First-principles data

CdI2O2Pb2 (space group C2/m) by r2SCAN, of the electrons alone, at long wavelengths → refractive index 2.405, birefringence 0.190